{"formula": "Co3 La8 Pd2", "sg": "No. 12", "xc": "r²SCAN", "volume per atom [Å³/atom]": 30}
{"formula": "Sc2Pt5Au", "sg": "Pbam", "xc": "r²SCAN", "volume per atom [Å³/atom]": 16}